Simulation summary

DFT-LDA predicts that a neutral V vacancy in VSnO4 (Cmmm) (24-atom cell) has a spin polarization ratio near the Fermi energy of -57.71 %, a net spin magnetic moment per cell of 1 μB and a largest local magnetic moment (spin contribution) of 0.451 μB.
r2SCAN meta-GGA predicts that a (110) surface slab of AgLi (about 13 Å thick, with titanium in place of the outermost lithium) has a spin polarization ratio near the Fermi energy of 37.84 % and a largest local magnetic moment (spin contribution) of 1.424 μB.
DFT (PBE) gives the (110) AlInCuMn surface (P4mm, No. 99) (t$_{film}$ = 6.3 Å) (remark: doubtful) a spin polarization ratio near the Fermi energy of -46.17 %.
SCAN predicts that Ti substituting for Zr in HfZrVN3 (P3m1) (1 in 4) has a spin polarization ratio near the Fermi energy of 27.79 %, a net spin magnetic moment per cell of 5.441 μB and a largest local magnetic moment (spin contribution) of 1.835 μB.
rev-vdW-DF2 predicts that Mn8Ru4Si3Ge (P-43m) (remark: doubtful: the average over energy may be far from the value at the Fermi level itself, and can even change the other way) has a spin polarization ratio near the Fermi energy of 69.44 %.
DFT (PBE) gives Ni$_3$Co$_3$Fe$_2$ (Pmmm, No. 47) a spin polarization ratio near the Fermi energy of -47.17 % and a largest local magnetic moment (spin contribution) of 2.709 μB.
DFT (PBEsol) predicts that a (111) surface slab of FeNi$_3$ (thickness t ≈ 8 Å) (remark: doubtful) has a spin polarization ratio near the Fermi energy of -67.67 %.
r2SCAN+rVV10 gives Co$_2$CaAs$_2$ (I4/mmm, No. 139) (remark: doubtful: the average over energy may be far from the value at the Fermi level itself, and can even change the other way) a spin polarization ratio near the Fermi energy of 2.82 %.
DFT-LDA gives Fe substituting for Cu (site 2 of 2) in CdCuO2 (P3m1) (25% Fe) (remark: doubtful) a spin polarization ratio near the Fermi energy of -5.16 % and a net spin magnetic moment per cell of 4.371 μB.
r2SCAN+rVV10 gives the (111) L12 Pt$_3$Mn surface (t$_{film}$ = 11.2 Å) a spin polarization ratio near the Fermi energy of 17.51 % and a largest local magnetic moment (spin contribution) of 4.195 μB.
DFT (PBEsol) gives ZnNiCo$_3$La (P$\bar{6}$m2, No. 187) a spin polarization ratio near the Fermi energy of -57.85 %, a largest local magnetic moment (spin contribution) of 1.326 μB and a mixing enthalpy with respect to P$\bar{6}$m2 LaNi$_4$Zn and P$\bar{6}$m2 LaCo$_4$Zn of 16.58 meV/atom.
DFT-LDA predicts that TiCrFe2S4 (P2/m) (remark: doubtful: the average over energy may be far from the value at the Fermi level itself, and can even change the other way) has a spin polarization ratio near the Fermi energy of -40.72 %.
DFT-LDA predicts that a substitutional Cu impurity at the Ni site (CuNi) in NiMnP (P$\bar{6}$2m, No. 189) (16.7% Cu substitution) (remark: doubtful: the average over energy may be far from the value at the Fermi level itself, and can even change the other way) has a spin polarization ratio near the Fermi energy of -42.57 %.
DFT (PBEsol) gives SnCoAu$_2$ (P4mm, No. 99) a spin polarization ratio near the Fermi energy of -39.44 % and a largest local magnetic moment (spin contribution) of 1.115 μB.
DFT (PBEsol) gives the (110) surface of L10 NiFe (P4/mmm) (7.0 Å film) (remark: doubtful) a spin polarization ratio near the Fermi energy of -64.95 %.
DFT (PBE) gives a neutral Cs vacancy (VCs) in FeCsSe$_2$ (Immm, No. 71) (simulation box of 32 atoms) (remark: doubtful: the average over energy may be far from the value at the Fermi level itself, and can even change the other way) a spin polarization ratio near the Fermi energy of 44.39 %.
DFT (PBEsol) gives a substitutional Ni impurity at the Co site (NiCo) in Heusler SnCo$_2$Ti (6.25% Ni substitution) (remark: doubtful: the average over energy may be far from the value at the Fermi level itself, and can even change the other way) a spin polarization ratio near the Fermi energy of -0.29 %.
Experimentally, V2O3 (R-3c) has an ordered moment of 1.2 μB (for V). PBEsol+U predicts that corundum V$_2$O$_3$ (remark: doubtful: the result may owe much to the strain of another method's geometry) has a spin polarization ratio near the Fermi energy of 100 % and a largest local magnetic moment (spin contribution) of 1.940 μB.
DFT (PBE) gives the (11$\bar{2}$0) PtCrTe$_2$ surface (P$\bar{3}$m1, No. 164) (t$_{film}$ = 8.4 Å) (remark: doubtful) a spin polarization ratio near the Fermi energy of 14.62 %.
DFT (PBEsol) predicts that tetragonal Ce2BiO2 (#139) has a spin polarization ratio near the Fermi energy of 89.21 % and a largest local magnetic moment (spin contribution) of 0.536 μB.
DFT (PBE) predicts that a substitutional Fe impurity at the Al site (FeAl) (next to 9 Al and 4 Rh) in Al$_6$CuRh (P4/mmm, No. 123) (1 out of 24) has a spin polarization ratio near the Fermi energy of -5.90 %, a net spin magnetic moment per cell of 2.064 μB and a largest local magnetic moment (spin contribution) of 2.053 μB.
r2SCAN+D3(BJ) gives the neutral vanadium self-interstitial in VWS4 (P-6m2, hexagonal) (24-atom cell) (remark: doubtful) a spin polarization ratio near the Fermi energy of 3.28 %, a net spin magnetic moment per cell of 2.911 μB and a largest local magnetic moment (spin contribution) of 2.188 μB.
DFT (PBE) predicts that a substitutional Mn impurity at the Fe site (MnFe) in CsCl-type RhFe (12.5% Mn substitution) has a spin polarization ratio near the Fermi energy of -53.47 %, a net spin magnetic moment per cell of 34.78 μB and a largest local magnetic moment (spin contribution) of 3.743 μB.
DFT (PBEsol) predicts that the (110) CoPtFe$_2$ surface (Pmmm, No. 47) (t$_{film}$ = 6.3 Å) (remark: doubtful) has a spin polarization ratio near the Fermi energy of -63.91 %.